Computed values

## Co3PtPd2(1 0 0) [C2/m], film thickness 21.9 Å
DFT-PBEsol results
theoretical band gap: 0.00 eV

## Cu2CdGeS3Te(0 1 0) [Cm], film thickness 7.9 Å
HISS+SOC results
theoretical band gap: 2.82 eV